First-principles data

orthorhombic Ti<sub>4</sub>Fe<sub>2</sub>Si<sub>5</sub> (space group Ibam, No. 72); r2SCAN; net magnetic moment 0.00 μB per atom
monoclinic LiPbSbS<sub>3</sub> (space group P2<sub>1</sub>/m, No. 11); r2SCAN; nearest neighbours (Li–S) 2.37 Å; nearest neighbours (Sb–S) 2.52 Å; nearest neighbours (Pb–S) 2.75 Å
tetragonal YIn<sub>2</sub>Bi (space group P4/mmm, No. 123); r2SCAN+rVV10; electrons per atom (filled shells, Bi 6s) 1.7; band centre from the Fermi level (filled shells, Bi 6s) -11.18 eV; electrons per atom (filled shells, Bi 6p) 3.2; band centre from the Fermi level (filled shells, Bi 6p) -3.32 eV
tetragonal Zr<sub>2</sub>MnRh (space group P4/mmm, No. 123); r2SCAN; shear modulus 43.3 GPa; Young's modulus 116 GPa; Poisson ratio 0.33; density 7.88 g/cm³; hydrostatic bulk modulus 116 GPa; universal anisotropy index 0.45